At the r²SCAN with spin-orbit coupling in second variation level, Mn4FeGe (Cmmm) shows an orbital magnetic moment of the most magnetic atom (r2SCAN) of 0.006 μ_B.
At the r²SCAN with spin-orbit coupling in second variation level, Co3Pt4Sb (P4/mmm) shows an orbital magnetic moment of the most magnetic atom (r2SCAN) of 0.042 μ_B.